When the band of the O-H stretch of OH bonded to Hf (the 2nd highest in wavenumber of 3 such; one mode per cell) at the reacting site before the step Hf-O-H* + Ti(OMe)4 → Hf-O-Ti(OMe)3* + MeOH (earlier: HfCl4 binds at O-H and loses Cl as HCl, then H2O replaces the grafted group's Cl with OH, releasing HCl (three times)) on α-cristobalite SiO2(101) with 4.9 single silanols per nm² (1.6 nm² cell) is calculated with PBEsol, the average length of the stretching bonds is 0.969 Å.